Calculated properties

Compound; Symmetry; System; Functional; Result
In2Ti2O7; C2/m; -; hybrid DFT (HSE06); computed minimum direct energy gap 4.86 eV
Ag₂CrO₄; No. 62; -; hybrid DFT (HSE06); computed minimum direct energy gap 2.55 eV
AgInGeS₄; No. 82; -; r²SCAN+rVV10; "Wulff-shape surface energy Σγ_hkl A_hkl/ΣA_hkl 0.61 J/m2; Wulff area fraction of the main facet family 28 %; ECS flatness 1.647; elongation of the Wulff shape 1; degree of sphericity of the equilibrium crystal habit 0.91; 5 nm particle formation energy -0.368 eV/atom"
NaCdGeAs₂; No. 2; -; DFT (r2SCAN); electronic part of the relative permittivity at the r²SCAN level 10.10
Li₂Ga₂GeS₆; No. 43; -; DFT (r2SCAN); "theoretical density 2.89 g/cm³; formation energy with respect to competing phases 32 meV/atom; atomization energy per atom 3.70 eV/atom"
ordered In₀.₁₂₅Ga₀.₈₇₅Sb; No. 216; Clᵢ center; r²SCAN+rVV10, against HSE06's band edges; "donor CTL below the CB minimum 0.33 eV; acceptor ionisation energy (EA − EV) 0.29 eV; trap depth of the deepest defect level, relative to the nearest band edge 0.29 eV"
NbMnB3; Cmcm; -; DFT (r2SCAN); K0 258 GPa
Ga₂Al₄O₉; No. 165; -; DFT (r2SCAN); "elongation of the Wulff shape 1; ECS flatness 1.17; Wulff area fraction of the main facet family 36 %; Wulff-shape surface energy Σγ_hkl A_hkl/ΣA_hkl 1.80 J/m2; 5 nm particle formation energy -2.760 eV/atom; degree of sphericity of the equilibrium crystal habit 0.941"